Simulation summary

r²SCAN+D3(BJ) gives TiGeSeTe3 in Cmc21 (on the lattice of ZrGeSeTe3) a ⟨d_NN⟩ of 2.628 angstrom and a ⟨d⟩ from the Ti site to its 8 NNs of 2.856 angstrom. r²SCAN predicts that Au2AgPd2Zn2 in C2/m (on the lattice of Au2AgCu2Zn2) has a ⟨d_NN⟩ of 2.594 angstrom and a ⟨d⟩ from the Pd site to its 13 NNs of 2.777 angstrom.